Simulation summary

r2SCAN+rVV10 run on bare W(110), tetrakis(dimethylamido)hafnium adsorbed on a full inhibitor layer of aniline (bound by aniline → C6H6N* + ½ H2; 2.0 per nm²), 1.48 nm² cell (remark: its electronic state is in doubt) finished: shortest distance from the molecule's H to the surface's W = 2.43 Å, elevation of the precursor's Hf above the highest non-hydrogen atom of the undisturbed layer = 3.2 Å, Q_Bader(adsorbate) = -0.02 e
LAK with a full core hole on r2SCAN geometries run on am-InGaZnO4, O atom (neighbours Ga at 1.87 Å (which has 4 O), Zn at 1.90 Å (4 O), In at 2.10 Å (5 O)), quenched, defect-free, sample ID 2, 1 eV broadening applied, energy calibrant: measured ZnO peak (remark: not checked against measurements; a learned potential made the glass) finished: O K-edge XAS peak cross-section (1st of 2 peaks) = 0.80 Mb, X-ray absorption cross-section σ at the 2nd of 2 O K-edge peaks = 1.01 Mb